Simulation summary

| crystal | space group | case | theory | result | experiment |
|---|---|---|---|---|---|
| SnS2 | Fd-3m | - | GLLB-SC | calculated direct gap E_g,dir 2.608 eV | SnS2 (CdI2 type (C6), P-3m1): smallest direct gap = 2.88 eV (direct transition, optical absorption) |
| C3H9ClGe | P21/m | at 4 gigapascals | PBEsol+D3(BJ) | calculated direct gap E_g,dir 5.640 eV | - |
| CsCoS2 | R3m | - | HSE06 hybrid DFT | calculated direct gap E_g,dir 2.339 eV; G_VRH 43.72 GPa; Young's modulus (Voigt–Reuss–Hill average) 107.9 GPa; elastic stiffness c11 144.4 GPa; elastic stiffness c12 38.33 GPa; elastic stiffness c13 27.98 GPa | - |
| SnSi5Ge6 | C222 | - | LAK | calculated direct gap E_g,dir 0.988 eV | - |
| C4H12F4O2S2Sn2 | P-1 | at 6 gigapascals | HISS+SOC | calculated direct gap E_g,dir 5.666 eV | - |
| K4Ta3NbO12 | Im-3m | ε_biax = -1% in the (111) plane | DFT-LDA | calculated direct gap E_g,dir 1.903 eV | - |
| ZrPt2S2Se4 | Cm | - | HSE06+D3 | calculated direct gap E_g,dir 1.550 eV | - |
| Na2SnF6 | P-31m | - | HSE06 hybrid DFT | calculated direct gap E_g,dir 7.714 eV | - |
| C16H16N2O4 | P-1 | - | HSE06+D3(BJ) | calculated direct gap E_g,dir 4.725 eV | - |
| HfZrTiSnS8 | P2/m | - | HSE06 hybrid DFT | calculated direct gap E_g,dir 1.416 eV | - |
| CO2-III | - | ε_biax = +0.75% in the (010) plane | HSE06+D3 | calculated direct gap E_g,dir 8.755 eV; ΔE vs. the undeformed cell -0.091 meV/atom; avg. in-plane stress (+ = tension) 0.103 GPa | - |
| Sr2Ca2Bi2Se | I4/mmm | at 1 gigapascals | DFT (PBEsol) | calculated direct gap E_g,dir 0.471 eV | - |